Simulation summary

We ran PBE on MnAuSn in F-43m and found that its density is 9.51 g/cc, its decomposition energy (negative if stable) is 97 meV/atom, its cohesive energy (E_coh) is 3.40 eV atom⁻¹ and its D(E_F) is 0.29 per eV per atom. We ran r²SCAN+rVV10 on GdZnPO in R-3m and found that its density is 6.72 g/cc, its decomposition energy (negative if stable) is -77 meV/atom and its cohesive energy (E_coh) is 5.17 eV atom⁻¹. When K₂PtSbAs in P2₁ is calculated with r²SCAN, the density is 6.05 g/cc, the decomposition energy (negative if stable) is 51 meV/atom and the cohesive energy (E_coh) is 3.13 eV atom⁻¹. We ran r²SCAN on Hf3Fe2H8 in Cmmm and found that its density is 10.23 g/cc, its decomposition energy (negative if stable) is 76 meV/atom, its cohesive energy (E_coh) is 3.95 eV atom⁻¹ and its D(E_F) is 0.09 per eV per atom. We ran r²SCAN on CsFe₂As₂ in I4/mmm and found that its density is 5.39 g/cc and its cohesive energy (E_coh) is 3.56 eV atom⁻¹. We ran r²SCAN on Ti3Ni20B6 in Fm-3m and found that its density is 8.09 g/cc, its decomposition energy (negative if stable) is -20 meV/atom, its cohesive energy (E_coh) is 5.40 eV atom⁻¹ and its D(E_F) is 0.72 per eV per atom. When LaLuF₆ in P1 is calculated with r²SCAN, the density is 7.17 g/cc and the cohesive energy (E_coh) is 6.10 eV atom⁻¹. When UTiTe3 in Cmcm is calculated with PBE, the density is 7.96 g/cc, the cohesive energy (E_coh) is 4.40 eV atom⁻¹ and the D(E_F) is 1.408 per eV per atom. We ran r²SCAN on Pr₂OSe₂ in P2₁/c and found that its density is 6.28 g/cc and its decomposition energy (negative if stable) is 5 meV/atom. We ran PBE on Mn3NiZnGa in P3m1 and found that its density is 7.54 g/cc, its decomposition energy (negative if stable) is 161 meV/atom, its cohesive energy (E_coh) is 3.37 eV atom⁻¹ and its D(E_F) is 0.54 per eV per atom. When SiC in R-3m is calculated with PBE, the density is 3.12 g/cc and the cohesive energy (E_coh) is 6.33 eV atom⁻¹. Experimentally, SiC (4-layer polytype, P63mc) has a density of 3.2 g/cm³ (ceramic, sintered, mixed 4H/6H, powder with 1.69 wt% O). Experimentally, SiC (phase not stated) has a cohesive energy of 1227 kJ/mol (0 K). We ran r²SCAN on MoBr2Cl in C2/c and found that its density is 4.73 g/cc, its decomposition energy (negative if stable) is 112 meV/atom and its cohesive energy (E_coh) is 3.22 eV atom⁻¹. When TaBO₄ in I4₁/a is calculated with r²SCAN, the density is 8.71 g/cc, the decomposition energy (negative if stable) is 208 meV/atom and the cohesive energy (E_coh) is 6.97 eV atom⁻¹. When TaBO4 (behierite, I41/amd) is measured, the density is 7.86 g/cm³. We ran r²SCAN+rVV10 on rhombohedral Al₄C₃ in R-3m and found that its density is 2.99 g/cc, its decomposition energy (negative if stable) is -225 meV/atom and its cohesive energy (E_coh) is 5.67 eV atom⁻¹. Experiment gives Al4C3 (R-3m) a density of 2.95 g/cm³ (D71). When CsFeWO₅ in C222₁ is calculated with PBE, the density is 3.88 g/cc, the decomposition energy (negative if stable) is -13 meV/atom and the cohesive energy (E_coh) is 5.63 eV atom⁻¹. When Ag₂CoF₅ in C2/c is calculated with PBEsol, the density is 6.01 g/cc.